First-principles data

Calculations on polar orthorhombic (Pca21) HfO2 with Si on 6.25% of the cation sites ((111) film at +2% biaxial strain, one quasi-random Hf30Si2O64 cell, single domain, axis 1 the long one and 3 along the polarization as counted from fluorite) with LDA (remark: not checked against measurements) yield a C44 of 82 GPa, a C55 of 10 GPa and a C66 of 89 GPa.
Calculations on the gas-phase reaction WH₂F₄⁻ → WH₂F₃⁻ + F with ωB97M-V//ωB97X-D3(BJ) (remark: not checked against measurements; a ground state's spin is unsure; spin-contaminated) yield a ΔE_diss(0 K) of 5.20 eV.